amorphous GaZnO_x (Ga/Zn = 1/2), O atom (bonded to 1 Ga and 3 Zn; 3.12 Å from the defect) at an O vacancy holding two H (charge 0; as two H on metals; the missing O was bonded to 1 Ga and 3 Zn; nearest metals Ga at 1.8 Å, Zn at 2.1 Å, Zn at 2.2 Å, Zn at 3.1 Å and Zn at 3.2 Å) by r2SCAN meta-GGA (remark: such values missed their lab check; a learned potential made the glass; includes a lasting rearrangement of the glass; the sign means little, as η is near 1) → electric quadrupole coupling constant C_Q of the O-17 nucleus -1.91 MHz, quadrupolar asymmetry parameter ηQ 0.97
the reaction CHCHCCHO* + O* → CHCHCCO* + OH* on Ir(100) by harmonic transition-state theory on optB88-vdW//rev-vdW-DF2 (remark: the same calculation in rev-vdW-DF2 missed its lab check on barriers) → log₁₀(k1/s⁻¹), forward step, per site with θ = 1 for each adsorbed reactant, T = 200 °C 0.1, log₁₀(k1/s⁻¹), forward step, per site with θ = 1 for each adsorbed reactant, T = 300 °C 2.5, log₁₀(k1/s⁻¹), forward step, per site with θ = 1 for each adsorbed reactant, T = 400 °C 4.3, log10 of the reverse rate coefficient in s⁻¹ per surface site at 300 °C, for unit coverages of the reacting species 2.0
V_O near an interface of Hf0.5Zr0.5O2/SiO2/Si(001), 2.2 Å into the amorphous SiO2 from interface 4, the lower (001) face of Si against SiO2, at a site bonded to 2 Si by HISS (remark: one site in one model; a nearby site is lower; a lower state of another sort isn't counted; the same calculation in HSE06 missed its lab check) → U_eff (q = +1) 0.46 eV
rutile (TiO2), Zn-for-Ti substitution, charge -1, spin 1/2, about Cs symmetry, nucleus: O with 2 Ti at 2.09 Å and 1 Zn at 2.11 Å, with the most spin by DD-PBE0 on HSE06 geometries (remark: this charge is never the stable one) → ¹⁷O isotropic hyperfine coupling constant -40.4 MHz, ¹⁷O anisotropic hfi parameter (A∥ − a)/2 -123 MHz, oxygen-17 quadrupole coupling constant (QCC) -13.3 MHz, ∫(ρ↑ − ρ↓) dV over the atom's Voronoi cell 0.835 electrons
C-doped GaP (F-43m, 6.25% of Ga sites substituted, 1.5×10²¹ cm⁻³), periodic array of neutral dopants, at the undoped r2SCAN lattice, no spin-orbit coupling by HSE06 on r²SCAN geometries (remark: not checked against measurements) → total spin moment per impurity 0.50 μB, C local moment 0.06 μB, moment carried by the atoms neighbouring carbon 0.09 μB
Si-Si bond cleavage in Si(SiH3)(OH)2-SiH3 (a cluster model of silicon) by HF in aqueous solution, 2 further explicit waters, etchant at 1 mol/L, associative path by r²SCAN-D4/SMD//B3LYP-D4 (remark: this method missed its lab check) → Gibbs free energy of the reactant complex relative to the separated reactants at 25 °C 12.5 kJ/mol, Gibbs free energy of the first transition state (Si-F bond formation and 2 H transfers) relative to the separated reactants at 25 °C 48.4 kJ/mol, ΔGIM relative to the sum of the isolated reactants (adduct intermediate, T = 25 °C) 45.1 kJ/mol, second transition-state free energy at 25 °C for silicon–silicon bond cleavage with 2 hydrogen transfers, referenced to infinitely separated reactants 73.2 kJ/mol, ΔGPC relative to isolated reactants (T = 25 °C) -112.1 kJ/mol
bare Au(111), ordered monolayer of the sulfonic acid C4H10O3S (R-SO3H → RSO3* + ½ H2, R = butyl) by r²SCAN+rVV10 on rev-vdW-DF2 geometries (remark: this kind of calculation missed its lab check; without the herringbone reconstruction) → surface coverage that minimizes the energy per molecule (out of 3.43, 3.92 and 4.58) 4.58 molecules/nm²
cubic CdTe, Ru-for-Cd substitution, net spin 1 μB at charge +1 and 2 μB at charge 0, in a metastable form at charge 0 by HSE06 + one-dimensional multiphonon theory (remark: from an extrapolated curve; such values missed their lab check badly, and real capture can be far faster) → σp (direct multiphonon, 300 K, q = 0) 9.3e-16 cm², σp (direct multiphonon, 150 K, q = 0) 9.4e-17 cm², σp (direct multiphonon, 450 K, q = 0) 2e-15 cm², hole capture coefficient Cp at 300 K by direct multiphonon capture, initial charge state 0 1.2e-08 cm³/s, apparent activation energy Eσ for hole capture at charge 0, from the cross-section near 300 K 0.06 eV